With r²SCAN on HSE06 geometries, we obtain for a silicon–silicon defect pair (Si_Hf–Si_Hf) in ordered Hf0.5Zr0.5O2 [Pc] (polar orthorhombic phase, Hf and Zr in alternate (001) planes, charge +1, spin 1/2, about C1 symmetry, nucleus: Zr with 7 O at 2.04 to 2.33 Å, 2.33 Å from the atom with the most spin) (remark: a lower, rearranged state exists) a quadrupole interaction constant eQV_zz/h for zirconium-91 of -35.4 MHz and a net spin within the atom's Voronoi cell of -0.007 electrons.
Calculations on a cobalt-on-zirconium substitution in monoclinic zirconium oxide (charge +2, spin 5/2, about C1 symmetry, nucleus: Zr with 7 O at 2.02 to 2.28 Å, 3.93 Å from the atom with the most spin) with PBEsol on HSE06 geometries (remark: not checked against measurements; a lower, rearranged state exists; the ground state is unsure; another electronic state than HSE06's) yield a quadrupole interaction constant eQV_zz/h for zirconium-91 of -43.7 MHz.